Computed values

crystal	symmetry	theory	theoretical band-gap energy [eV]	expt.
tetragonal MgSr2O2Cl2	I4/mmm	r²SCAN+rVV10	4.23	-
orthorhombic arsenic trioxide	Pccn	HSE06	3.95	As2O3 (phase not stated): band gap 4.0 eV
B18C5N17	I-4	GGA-PBEsol	0.00	-
orthorhombic Sr2AsO4Cl	Pbcm	HSE06	5.94	-
AgSi2P3	Cc	HSE06 with spin-orbit coupling	0.87	-
rhombohedral ScAlB2O6	R-3	HSE06	6.44	-
Si2Sb2H7	P-1	r²SCAN	1.92	-
hexagonal AlPt9	P-62m	r²SCAN	0.00	-
monoclinic MgCuAgSiTe3Se	Pc	HSE06	2.02	-
monoclinic Ti3FrO6	P21/m	r²SCAN	0.00	-
SrCu3Ti4O12	Im-3	HSE06	3.28	-
orthorhombic Th4Ge3Bi	Pmmm	r²SCAN+rVV10	0.00	-
Mo2O5(SO4)	P-1	DD-r²SCANH with spin-orbit coupling	3.41	-
high-pressure clinoenstatite (MgSiO3)	C2/c	HSE06	6.64	MgSiO3 (enstatite, Pbca): band gap 8.8 eV (300 K, normal-incidence specular reflectance)
rhombohedral RhTlTe2	R-3m	r²SCAN+rVV10	0.00	-
rhombohedral Be4BPS4	R3m	HSE06	3.42	-
rhombohedral HfCaGe2Se6	R3	HSE06+D3	2.05	-
orthorhombic Al2CdSiP4	Pmn21	HSE06	2.42	-
trigonal Pb2Ti2N	P-3m1	r²SCAN	0.00	-
triclinic Sn3Li2O7	P-1	r²SCAN+rVV10	2.85	-
monoclinic ordered Cu2Sn0.125Si0.875O3	Pm	B3LYP	2.56	-
BaGe3SiO9	P3	HSE06	5.39	-
IrZn2Al4	Cmcm	r²SCAN	0.00	-
BaReSbO7	R-3	r²SCAN	3.86	-